Simulation summary

Task: estimate the HSE06 hybrid DFT result for Al$_{2}$In$_{5}$PAs$_{6}$ (space group Imm2).
Answer: calculated widest gap near the Fermi level 1.033 eV and calculated gap between filled and empty levels 1.033 eV

Task: estimate the HSE06 hybrid DFT result for a neutral Nb interstitial in Li2BaNb2O7 (space group I4/mmm) (24-atom cell) (remark: doubtful: a label or description may not fit the structure that was computed).
Answer: calculated widest gap near the Fermi level 2.442 eV

Task: estimate the HSE06 hybrid DFT result for the (110) surface of Sc2TiAs3 (space group I4/mmm) (8.0 Å film).
Answer: density of states within about 0.2 eV of the Fermi level 0.202 states/eV per atom

Q: What does GGA-PBEsol give for zirconium titanium niobium nitride (ZrTiNbN$_{3}$) (space group I4mm)?
A: The lowest optical phonon at the zone centre (negative if imaginary) is 155.8 cm⁻¹.